Computed values

Task: estimate the LDA result for AlInGa4SeS5 in Cm (remark: doubtful: it includes the strain energy of another functional's geometry).
Answer: ΔE_mix vs. Cm In2Ga4SeS5 and Cm Al2Ga4SeS5 -0.365 meV/atom